amorphous Ga-Zn oxide (Ga:Zn = 1:2), Ga atom (bonded to 4 O; to 5 O without the defect; 2.51 Å from the defect) at an O vacancy with one H 2.8 Å away (charge -1; as H on metal; the missing O was bonded to 3 Ga; the metals nearest to the vacant site are Ga at 1.5 Å, Ga at 1.6 Å, Ga at 2.5 Å, Zn at 3.3 Å and Zn at 3.7 Å) by r2SCAN meta-GGA (remark: such values missed their lab check; a learned potential made the glass; metals trap two of the electrons, and in HSE06 such forms are almost never as stable as charge +1) -> quadrupole interaction constant C_Q of the ⁷¹Ga nucleus -20.8 MHz, electric field gradient asymmetry parameter 0.53
a-Ga-Zn-O (cation ratio Ga:Zn = 2:1), Ga atom (with a share of the trapped electrons; neighbours O at 1.91, 1.91, 2.04 and 2.28 Å; nearest metal Ga at 2.46 Å; 4.2 Å from the defect) at interstitial H (charge -1; as a hydroxyl; nearest metals Zn at 2.4 Å, Ga at 2.4 Å, Ga at 2.4 Å, Zn at 2.5 Å and Ga at 2.6 Å) by LAK on r2SCAN geometries (remark: such values missed their lab check; a learned potential made the glass; metals trap two of the electrons; includes a lasting rearrangement of the glass) -> quadrupole interaction constant C_Q of the ⁷¹Ga nucleus -26.0 MHz, electric field gradient asymmetry parameter 0.50
amorphous phase of In-Ga-Zn-O with 2:1:1 cation stoichiometry, Ga atom (bonded to 4 O; 3.23 Å from the defect) at an O vacancy holding one H (charge -1; as H on metal; the missing O was bonded to 3 In and 1 Zn; nearest metals In at 1.8 Å, In at 2.1 Å, Zn at 2.2 Å, In at 2.3 Å and Ga at 3.2 Å) by LAK on r2SCAN geometries (remark: such values missed their lab check; a learned potential made the glass; it may ionize in a larger cell; metals trap two of the electrons, and in HSE06 such forms are almost never as stable as charge +1) -> quadrupole interaction constant C_Q of the ⁷¹Ga nucleus 13.9 MHz
amorphous Ga-Zn oxide (Ga:Zn = 5:1), Ga atom (bonded to 5 O at 1.86 to 2.04 Å) (the higher in coupling of 2 such), defect-free, quenched sample 8 by HSE06 on r2SCAN geometries (remark: such values missed their lab check; a learned potential made the glass) -> quadrupole interaction constant C_Q of the ⁷¹Ga nucleus 12.6 MHz
a-Ga-Zn-O (cation ratio Ga:Zn = 1:1), Ga atom (bonded to 5 O; 2.83 Å from the defect) at interstitial H (charge -1; as a hydroxyl; nearest metals Ga at 2.4 Å, Zn at 2.5 Å, Zn at 2.5 Å, Ga at 2.8 Å and Ga at 3.0 Å) by r2SCAN meta-GGA (remark: such values missed their lab check; a learned potential made the glass; metals trap two of the electrons) -> quadrupole interaction constant C_Q of the ⁷¹Ga nucleus -15.0 MHz, electric field gradient asymmetry parameter 0.56
Ga2O3 (amorphous), Ga atom (neighbours O at 1.85, 1.87, 1.87 and 1.90 Å; nearest metal Ga at 2.97 Å; 2.41 Å from the defect) at interstitial H (charge +1; as a hydroxyl; nearest metals Ga at 2.4 Å, Ga at 2.7 Å, Ga at 3.1 Å, Ga at 3.3 Å and Ga at 3.3 Å) by LAK on r2SCAN geometries (remark: such values missed their lab check; a learned potential made the glass) -> quadrupole interaction constant C_Q of the ⁷¹Ga nucleus 5.9 MHz, electric field gradient asymmetry parameter 0.35
amorphous phase of In-Ga-Zn-O with 1:2:1 cation stoichiometry, Ga atom (bonded to 4 O; 3.09 Å from the defect) at an O vacancy holding one H (charge +1; as H on metal; the missing O was bonded to 1 In, 1 Ga and 1 Zn; nearest metals Zn at 2.0 Å, Ga at 2.0 Å, In at 2.9 Å, Ga at 3.1 Å and Ga at 3.2 Å) by r2SCAN meta-GGA (remark: such values missed their lab check; a learned potential made the glass) -> quadrupole interaction constant C_Q of the ⁷¹Ga nucleus 19.6 MHz, electric field gradient asymmetry parameter 0.78
a-In-Ga-O (cation ratio In:Ga = 1:2), Ga atom (bonded to 5 O; 3.67 Å from the defect) at an O vacancy holding one H (charge -1; as H on metal; the missing O was bonded to 1 In and 2 Ga; nearest metals Ga at 1.7 Å, Ga at 1.9 Å, In at 2.2 Å, In at 3.2 Å and Ga at 3.5 Å) by HSE06 on r2SCAN geometries (remark: such values missed their lab check; a learned potential made the glass; the structure isn't a minimum in HSE06; metals trap two of the electrons, and in HSE06 such forms are almost never as stable as charge +1) -> quadrupole interaction constant C_Q of the ⁷¹Ga nucleus -25.0 MHz
amorphous phase of In-Ga-Zn-O with 2:3:1 cation stoichiometry, Ga atom (bonded to 5 O; 3.64 Å from the defect) at an O vacancy with one H 2.9 Å away (charge -1; as H on metal; the missing O was bonded to 1 In and 2 Ga; the metals nearest to the vacant site are Ga at 1.4 Å, Ga at 1.6 Å, In at 2.2 Å, Ga at 2.8 Å and Ga at 3.5 Å) by r2SCAN meta-GGA (remark: such values missed their lab check; a learned potential made the glass; metals trap two of the electrons, and in HSE06 such forms are almost never as stable as charge +1) -> quadrupole interaction constant C_Q of the ⁷¹Ga nucleus -14.8 MHz, electric field gradient asymmetry parameter 0.38
a-In-Ga-O (cation ratio In:Ga = 1:5), Ga atom (bonded to 5 O; 1.99 Å from the defect) at an O vacancy (charge +2; the missing O was bonded to 3 Ga; nearest metals Ga at 1.9 Å, Ga at 1.9 Å, Ga at 2.0 Å, Ga at 3.5 Å and Ga at 3.6 Å) by LAK on r2SCAN geometries (remark: such values missed their lab check; a learned potential made the glass) -> quadrupole interaction constant C_Q of the ⁷¹Ga nucleus 17.9 MHz
amorphous phase of In-Ga-Zn-O with 1:4:1 cation stoichiometry, Ga atom (bonded to 4 O at 1.80 to 1.88 Å), quenched sample no. 6, free of defects by HSE06 on r2SCAN geometries (remark: such values missed their lab check; a learned potential made the glass) -> quadrupole interaction constant C_Q of the ⁷¹Ga nucleus -18.4 MHz
a-In-Ga-O (cation ratio In:Ga = 1:1), Ga atom (bonded to 4 O at 1.82 to 1.95 Å), quenched sample no. 5, free of defects by r2SCAN meta-GGA (remark: such values missed their lab check; a learned potential made the glass) -> quadrupole interaction constant C_Q of the ⁷¹Ga nucleus 25.3 MHz, electric field gradient asymmetry parameter 0.39
a-In-Ga-O (cation ratio In:Ga = 2:1), Ga atom (bonded to 5 O at 1.87 to 2.07 Å), quenched sample no. 4, free of defects by HSE06 on r2SCAN geometries (remark: such values missed their lab check; a learned potential made the glass) -> quadrupole interaction constant C_Q of the ⁷¹Ga nucleus 30.6 MHz
amorphous phase of In-Ga-Zn-O with 1:3:2 cation stoichiometry, Ga atom (bonded to 4 O; 3.30 Å from the defect) at an O vacancy (charge +2; the missing O was bonded to 3 Ga; nearest metals Ga at 1.9 Å, Ga at 2.1 Å, Ga at 2.4 Å, Ga at 3.3 Å and Ga at 3.3 Å) by r2SCAN meta-GGA (remark: such values missed their lab check; a learned potential made the glass; includes a lasting rearrangement of the glass; the sign means little, as η is near 1) -> quadrupole interaction constant C_Q of the ⁷¹Ga nucleus -21.6 MHz, electric field gradient asymmetry parameter 0.91
a-Ga-Zn-O (cation ratio Ga:Zn = 1:5), Ga atom (with a share of the trapped electrons; neighbours O at 1.91, 1.98 and 1.99 Å; nearest metal Zn at 2.44 Å; 1.62 Å from the defect) at an O vacancy holding one H (charge -1; as H on metal; the missing O was bonded to 1 Ga and 3 Zn; nearest metals Ga at 1.6 Å, Zn at 1.8 Å, Zn at 2.1 Å, Zn at 2.7 Å and Ga at 3.2 Å) by LAK on r2SCAN geometries (remark: such values missed their lab check; a learned potential made the glass; metals trap two of the electrons, and in HSE06 such forms are almost never as stable as charge +1) -> quadrupole interaction constant C_Q of the ⁷¹Ga nucleus -29.0 MHz, electric field gradient asymmetry parameter 0.67
amorphous phase of In-Ga-Zn-O with 1:3:6 cation stoichiometry, Ga atom (with a share of the trapped electrons; neighbours O at 1.86, 1.90, 1.99 and 2.11 Å; nearest metal In at 2.65 Å; 3.57 Å from the defect) at interstitial H (charge -1; as a hydroxyl; nearest metals Zn at 2.6 Å, Zn at 2.6 Å, Zn at 2.6 Å, Ga at 2.7 Å and Zn at 2.7 Å) by HSE06 on r2SCAN geometries (remark: such values missed their lab check; a learned potential made the glass; metals trap two of the electrons, and in HSE06 such forms are almost never as stable as charge +1; includes a lasting rearrangement of the glass) -> quadrupole interaction constant C_Q of the ⁷¹Ga nucleus 10.6 MHz, electric field gradient asymmetry parameter 0.66